Simulation summary

- IrWO5 (Amm2): rMS-RPBEl mean atomic volume 13.3 Å³ per atom
- ordered MgS0.8Te0.2 (No. 119), under biaxial strain of +2.25% in the (001) plane: r2SCAN meta-GGA mean atomic volume 24.8 Å³ per atom
- InAlPAs (R3m), at 3 GPa: r2SCAN meta-GGA mean atomic volume 23.3 Å³ per atom
- BeHgS2 (No. 160): PET-MAD-S 1.6 (machine-learned potential) mean atomic volume 19.6 Å³ per atom